Calculated properties

Crystal  Symmetry  Theory  Remark  Mixing enthalpy with respect to P4/mmm Pb4STe3 and P4/mmm Pb4SSe3 [meV atom⁻¹]
Pb4STe2Se  I4/mmm  MS1  doubtful: it includes the strain energy of another functional's geometry  9.461